r2SCAN meta-GGA gives PdBe12 (I4/mmm) a dNN(Be–Be) of 2.09 Å and a shortest Pd–Be distance of 2.53 Å.
r²SCAN+rVV10 predicts that DyHIBr (R3m) has a shortest Dy–H distance of 2.25 Å, a shortest Dy–Br distance of 2.92 Å and a shortest H–I distance of 3.08 Å.
r2SCAN meta-GGA predicts that Y2HfP3 (I4/mmm) has a shortest Hf–P distance of 2.64 Å and a shortest Y–P distance of 2.75 Å.
r2SCAN meta-GGA predicts that Zr4AlSnN2 (P-6m2) has a shortest Zr–N distance of 2.27 Å, a shortest Zr–Al distance of 2.99 Å and a shortest Zr–Sn distance of 3.06 Å.